Cr3AlB4 [Pmmm], (010) face, terminated by CrAlB2 over Cr2B2
functional: r2SCAN meta-GGA
WF: 4.6 eV

CuGaTeS [I212121], (101) surface, ending in Te over Ga, from the bulk band edges
functional: HSE06 hybrid DFT
VBM depth below vacuum: 5.3 eV

wurtzite gallium nitride, C-C pair (C_Ga–C_N)
functional: r2SCAN meta-GGA
remark: the host may rearrange around C_Ga–C_N(+4); C_Ga–C_N(+4) may not be converged; the host may rearrange around C_Ga–C_N(+3)
(4+/3+) level relative to the valence band maximum: 0.02 eV

RbC4N5 [P2_1/c], S atom occupying a N lattice site, position 4e, fractional coordinates 0.12, 0.63, 0.91, with the crystal's decomposition phases as atomic reservoirs
functional: r²SCAN with HSE06 band edges
remark: further charges may be stable
defect formation energy ΔH_D,q (q = +1, E_F = E_V): -1.44 eV
defect formation energy ΔH_D,q (q = 0, E_F = E_V): 1.53 eV